First-principles data

K3CeU3Se8 [R-3m] was studied in r²SCAN+rVV10, where its spin polarisation of the current equals 100 %.